Compound, Space group, Functional, Remark, Energy of mixing from Cu2AlS3 and Cu2GaS3 in the Imm2 structure [meV/atom]
ordered Cu2Al0.5Ga0.5S3, Cm, r2SCAN+SOC, doubtful: it includes the strain energy of another functional's geometry, 0.547